Computed values

NbNi3, (0001) film, about 13 Å thick, with V for the outermost Nb by DFT-HSE06 (remark: doubtful) => electron work function 4.5 eV
ScAu8Ag2, (100) film, about 14 Å thick (on the ordered crystal's own axes), with Cu for the outermost Ag by DFT-PBEsol => electron work function 4.7 eV
La3FeAu(010) surface [C2/m], film 3.8 angstroms in thickness by WC => electron work function 1.5 eV
SrScHfPt2(100) surface [I-4m2], film 6.8 angstroms in thickness by DFT-PBEsol => electron work function 3.5 eV
NbAsSe5, 2D slab by r2SCAN+rVV10 (remark: doubtful: the k-mesh, or the interpolation on it, may be too coarse) => electron work function 4.8 eV
Pd2CuSn4(10-11) surface [R-3m], film 11.0 angstroms in thickness by DFT-HSE06 => electron work function 4.4 eV
Mg5Sb [Cmmm], (100) surface, 4.4 Å film by PBEsol+D3(BJ) => electron work function 3.9 eV
Bi3InSb2Te9, tin-for-antimony substitution (Sn(Sb)) (site 2 of 2) in a sheet, 1-in-4 replacement by SCAN+rVV10 (remark: doubtful) => electron work function 5.2 eV
RuSbAs [P21/c], (100) surface, 10.8 Å film by DFT-PBEsol => electron work function 4.5 eV
Pt5Ni(10-10) surface [P-62m], film 16.3 angstroms in thickness by DFT-PBEsol => electron work function 5.3 eV
CaHfN2(10-10) surface [R-3m], film 9.4 angstroms in thickness by DFT-PBEsol => electron work function 3.8 eV
Hf3SiN(110) surface [Cmcm], film 12.9 angstroms in thickness by DFT-r2SCAN => electron work function 3.7 eV
Ta2V2C3(001) surface [C2/m], film 10.0 angstroms in thickness by r2SCAN+SOC => electron work function 3.8 eV
MnPd4(110) surface [I4/m], film 4.3 angstroms in thickness by N12 (remark: not the ground state) => electron work function 4.4 eV
HfZr2STe5 [Cm], 2D slab, 2 layers thick by TM => electron work function 4.9 eV
YAu2Ga2(100) surface [I4/mmm], film 7.9 angstroms in thickness by DFT (LDA) => electron work function 4.2 eV